Computed values

* Tl2SnPbSe3 [Cm]: r²SCAN mass density 7.457 g/cm^3, avg. NN distance rNN 2.856 angstrom, lattice constant a 14.41 angstrom, b 4.312 angstrom, unit-cell edge length c 6.984 angstrom, angle between the a and c axes of the conventional cell 94.32 deg
* ordered Zn0.75Cd0.25Se [Amm2]: HSE mass density 5.017 g/cm^3, avg. NN distance rNN 2.482 angstrom, lattice constant a 4.115 angstrom, b 9.891 angstrom, unit-cell edge length c 10.16 angstrom, average bond length from Cd to its 4 closest atoms 2.626 angstrom
* WSTe [C2/m]: r2SCAN+rVV10 mass density 8.689 g/cm^3, avg. NN distance rNN 2.526 angstrom, lattice constant a 13.91 angstrom, b 3.311 angstrom, unit-cell edge length c 5.712 angstrom, angle between the a and c axes of the conventional cell 93.30 deg
* Mo2Ru4IrAl [R-3m]: r²SCAN mass density 11.88 g/cm^3, avg. NN distance rNN 2.514 angstrom, lattice constant a 4.298 angstrom, unit-cell edge length c 21.38 angstrom, ⟨d⟩ from the Ir site to its 14 NNs 2.805 angstrom